Simulation summary

* AlAsCuO [P4/nmm, tetragonal]: r²SCAN formation energy -1.07 eV/atom